Q: What does DFT-PBE give for a N substitutional on O (N_O) in cubic O3SrTi (1 in 24)?
A: The computed widest gap near the Fermi level is 1.242 eV and the computed gap between filled and empty levels is 0.000 eV.
Experimentally, undoped O3SrTi (cubic perovskite, Pm-3m) has a band gap of 3.2 eV.

Q: What does DFT-PBEsol give for a neutral Si-on-W antisite defect (Si_W) (site 2 of 2) in trigonal C2SiW (space group P3m1) (under -0.5% of biaxial strain in the (0001) plane (on the ordered crystal's own axes), 32-atom cell)?
A: The density of states within about 0.4 eV of the Fermi level is 0.283 states/eV per atom.